Q: What does hybrid DFT (HSE06) give for Nd2WO6 in P212121 (remark: 4f levels left out)?
A: The computed least direct gap is 4.89 eV, the computed band gap with spin-orbit coupling is 4.80 eV and the computed least direct gap with spin-orbit coupling is 4.80 eV.

Q: What does hybrid DFT (HSE06) give for 2H-BaCoO3?
A: The computed least direct gap is 2.74 eV.

Task: estimate the hybrid DFT (HSE06) result for NiMnV4O12 in C2.
Answer: computed least direct gap 2.75 eV

Q: What does r²SCAN+rVV10 give for C16H16S2 in P2_1/c, No. 14?
A: The computed least direct gap is 2.57 eV.

Q: What does r²SCAN+U give for Li4Fe5Sb3O16 in Cm, No. 8?
A: The computed least direct gap is 1.08 eV and the computed band gap with spin-orbit coupling is 0.70 eV.

Task: estimate the hybrid DFT (HSE06) result for CsMgFe2Cl8 in P-1, No. 2.
Answer: computed least direct gap 1.47 eV

Q: What does hybrid DFT (HSE06) give for C13H19N3O2 in P2_1, No. 4?
A: The computed least direct gap is 4.90 eV and the computed band gap with spin-orbit coupling is 4.85 eV.

Q: What does hybrid DFT (HSE06) give for BaCaAuBi in F-43m?
A: The computed least direct gap is 1.03 eV, the computed band gap with spin-orbit coupling is 0.46 eV and the computed least direct gap with spin-orbit coupling is 0.67 eV.

Task: estimate the hybrid DFT (HSE06) result for YVF5 in C2/c.
Answer: computed least direct gap 3.81 eV

Task: estimate the hybrid DFT (HSE06) result for ErMo2SbO9 in C2/c, No. 15 (remark: 4f levels left out).
Answer: computed least direct gap 4.25 eV, computed band gap with spin-orbit coupling 4.21 eV and computed least direct gap with spin-orbit coupling 4.25 eV

Q: What does hybrid DFT (HSE06) give for Cs2YPuS4 in P2/m?
A: The computed least direct gap is 1.90 eV.

Task: estimate the hybrid DFT (HSE06) result for K4MgBr6 in R-3c, No. 167.
Answer: computed least direct gap 5.44 eV, computed band gap with spin-orbit coupling 5.26 eV and computed least direct gap with spin-orbit coupling 5.26 eV

Q: What does hybrid DFT (HSE06) give for BaSeF6 in R-3m, No. 166?
A: The computed least direct gap is 5.31 eV and the computed band gap with spin-orbit coupling is 5.18 eV.

Q: What does hybrid DFT (HSE06) give for CoMn5(PO4)6 in P1, No. 1?
A: The computed least direct gap is 2.07 eV.

Q: What does hybrid DFT (HSE06) give for BaHfGe2O7 in C2?
A: The computed least direct gap is 5.56 eV, the computed band gap with spin-orbit coupling is 5.49 eV and the computed least direct gap with spin-orbit coupling is 5.56 eV.

Task: estimate the r²SCAN+rVV10 result for C20H20Cl2N2O4 in P-1, No. 2.
Answer: computed least direct gap 1.87 eV

In the lab, MgBr2 (P-3m1) shows a band gap of 8.2 eV.
Task: estimate the hybrid DFT (HSE06) result for MgBr2 in P-3m1, No. 164.
Answer: computed least direct gap 5.58 eV, computed band gap with spin-orbit coupling 5.43 eV and computed least direct gap with spin-orbit coupling 5.43 eV

Task: estimate the DFT (r2SCAN) result for LaY3(BO3)4 in R32, No. 155.
Answer: computed least direct gap 4.78 eV

Q: What does r²SCAN+rVV10 give for C12H6N2O9Re2 in P-1, No. 2?
A: The computed least direct gap is 3.18 eV and the computed band gap with spin-orbit coupling is 3.15 eV.

Task: estimate the hybrid DFT (HSE06) result for C4H10Bi in P2_1/c, No. 14.
Answer: computed least direct gap 3.20 eV, computed band gap with spin-orbit coupling 2.90 eV and computed least direct gap with spin-orbit coupling 2.90 eV

Task: estimate the hybrid DFT (HSE06) result for Cs2Sc2NpTe6 in C2/m, No. 12.
Answer: computed least direct gap 1.58 eV

Q: What does r²SCAN+rVV10 give for Ba2NCl in R3m, No. 160?
A: The computed least direct gap is 1.59 eV.

Q: What does hybrid DFT (HSE06) give for K3PaV2O8 in C2/m, No. 12?
A: The computed least direct gap is 2.63 eV and the computed band gap with spin-orbit coupling is 2.54 eV.

Q: What does GW (G₀W₀@r²SCAN) give for CaIr2P2 in P3221?
A: The computed least direct gap is 0.57 eV, the quasiparticle weight at valence top is 0.76 and the quasiparticle weight at conduction bottom is 0.75.

Task: estimate the r²SCAN+rVV10 result for AlNb4Te8 in R3m.
Answer: computed least direct gap 0.40 eV and computed band gap with spin-orbit coupling 0.25 eV

Q: What does hybrid DFT (HSE06) give for Pb2EuAtF5 in P4/nmm, No. 129?
A: The computed least direct gap is 1.51 eV.

Q: What does hybrid DFT (HSE06) give for Bi3AsTe3 in P2_1/m, No. 11?
A: The computed least direct gap is 0.50 eV and the computed band gap with spin-orbit coupling is 0.00 eV.

Task: estimate the hybrid DFT (HSE06) result for CsRbPb2Bi2 in Imm2, No. 44.
Answer: computed least direct gap 0.62 eV, computed band gap with spin-orbit coupling 0.38 eV and computed least direct gap with spin-orbit coupling 0.49 eV

Task: estimate the DFT (r2SCAN) result for Na3GaS3 in P2_1/c, No. 14.
Answer: computed least direct gap 3.32 eV

Q: What does hybrid DFT (HSE06) give for Ca2TeBr2 in P-3m1, No. 164?
A: The computed least direct gap is 4.08 eV, the computed band gap with spin-orbit coupling is 3.12 eV and the computed least direct gap with spin-orbit coupling is 3.80 eV.

Task: estimate the hybrid DFT (HSE06) result for C11H14O3 in P1.
Answer: computed least direct gap 5.70 eV and computed band gap with spin-orbit coupling 5.67 eV

In the lab, CaF2 (fluorite, Fm-3m) shows a smallest direct gap of 11.7 eV (single crystal, Γ15-Γ1 interband transition, above exciton peak, reflection spectra) and a band gap of 12.0 eV.
Task: estimate the hybrid DFT (HSE06) result for orthorhombic CaF2.
Answer: computed least direct gap 10.02 eV and computed band gap with spin-orbit coupling 10.01 eV